compound & case & theory & remark & energy of mixing from MoSe2 and MoS2 as such sheets [meV/atom] \\
\hline
Mo3SeS5 & sheet & PBEsol & doubtful: it includes the strain energy of another functional's geometry & -0.674 \\